DFT results

Crystal & Theory & Remark & Result \\
\hline
gas-phase reaction SnH3Br → SnH2Br + H & ωB97M-V//PBE0-D3(BJ) & - & bond dissociation energy at 298 K (as an enthalpy) 308.1 kJ/mol; reaction Gibbs free energy at 298 K and 1 bar 271 kJ/mol; reaction Gibbs free energy at 500 K and 1 bar 245 kJ/mol; reaction Gibbs free energy at 700 K and 1 bar 219 kJ/mol \\
gas-phase reaction GaMe2(CH2tBu) → GaMe2 + CH2tBu & ωB97M-V//PBE0-D3(BJ) & not checked against measurements & bond dissociation energy at 298 K (as an enthalpy) 305.5 kJ/mol; reaction Gibbs free energy at 298 K and 1 bar 250 kJ/mol; reaction Gibbs free energy at 500 K and 1 bar 211 kJ/mol; reaction Gibbs free energy at 700 K and 1 bar 171 kJ/mol \\
gas-phase reaction SiMe2(OMe)2 → SiMe2(OMe) + OMe & ωB97M(2)//PBE0-D3(BJ) & not checked against measurements & bond dissociation energy at 298 K (as an enthalpy) 508.0 kJ/mol \\
gas-phase reaction Te(CF3)2 → Te(CF3) + CF3 & ωB97M-V//PBE0-D3(BJ) & spin-orbit coupling is treated only roughly & bond dissociation energy at 298 K (as an enthalpy) 211.1 kJ/mol; reaction Gibbs free energy at 298 K and 1 bar 158 kJ/mol; reaction Gibbs free energy at 500 K and 1 bar 120 kJ/mol; reaction Gibbs free energy at 700 K and 1 bar 83 kJ/mol \\
gas-phase reaction LaCp3(CO) → LaCp3 + CO & r2SCAN-D4//PBE0-D3(BJ) & not checked against measurements & bond dissociation energy at 298 K (as an enthalpy) 46.0 kJ/mol \\
gas-phase reaction Ge(NMe2)3(OH) → Ge(NMe2)3 + OH & ωB97M(2)//PBE0-D3(BJ) & not checked against measurements & bond dissociation energy at 298 K (as an enthalpy) 435.3 kJ/mol \\
the gas-phase reaction GaCl(NMe2)2 → GaCl(NMe2) + NMe2 & PBE0-D3(BJ) & not checked against measurements & bond dissociation energy at 298 K (as an enthalpy) 289.5 kJ/mol; ΔS_rxn at 298 K and 1 bar 192 J/(mol K) \\
the gas-phase reaction Nb(NtBu)(OiPr)3 → Nb(NtBu)(OiPr)2 + OiPr & ωB97M(2)//PBE0-D3(BJ) & not checked against measurements & bond dissociation energy at 298 K (as an enthalpy) 457.6 kJ/mol \\
the gas-phase reaction AuCl(PF3) → AuCl + PF3 & ωB97M(2)//PBE0-D3(BJ) & this method missed its lab check & bond dissociation energy at 298 K (as an enthalpy) 225.2 kJ/mol \\
gas-phase reaction Zr(OMe)4(SMe2) → Zr(OMe)4 + Me2S & ωB97M(2)//PBE0-D3(BJ) & not checked against measurements & bond dissociation energy at 298 K (as an enthalpy) 39.6 kJ/mol \\
gas-phase reaction MoCl(OiPr)4 → Mo(OiPr)4 + Cl & PBE0-D3(BJ) & a ground state's spin is unsure & bond dissociation energy at 298 K (as an enthalpy) 332.7 kJ/mol; ΔS_rxn at 298 K and 1 bar 149 J/(mol K) \\
gas-phase reaction GaMe → Ga + Me & ωB97M(2)//PBE0-D3(BJ) & not checked against measurements & bond dissociation energy at 298 K (as an enthalpy) 264.8 kJ/mol \\